Calculated properties

We ran transition-state theory on r2SCAN+rVV10 (no better than guessing on published processes) on the initial uptake of MoO2Cl2 after the inhibitor butyl(dimethylamino)dimethylsilane (100 Pa; a full layer wherever it stays) on bare Mo(110) versus amorphous SiO2 with 4.1 OH per nm² (precursor at 10 Pa) (remark: this method missed its lab check on sticking probabilities; first steps on ideal surfaces, not a film's selectivity; one patch of a glass that a learned potential made; the slab has a lower form; this approach missed its lab check on selectivity; uptake on Mo(110) is rough; uptake on SiO2 may be too high) and found that its log10[uptake rate on Mo(110) / uptake rate on SiO2] at 250 °C is 8.5 and its log10[uptake rate on Mo(110) / uptake rate on SiO2] at 400 °C is 7.6.